Computed values

cesium europium indium telluride (CsEuInTe3) (Cmcm) by GGA-PBE → density 5.02 g/cm³, energy above competing phases 24 meV/atom, cohesive energy 3.08 eV/atom, states at Fermi level 0.70 per eV per atom
Ru1 S1 Se1 (P2_13) by GGA-PBE → density 7.13 g/cm³, energy above competing phases 17 meV/atom, cohesive energy 4.62 eV/atom